DFT results

Crystal	Space group	Case	Theory	Density of states within about 0.4 eV of the Fermi level [states/eV per atom]
S₂SeY₃	P3̄m1	Hf_Y (next to 6 S), 1 in 12	r2SCAN	0.478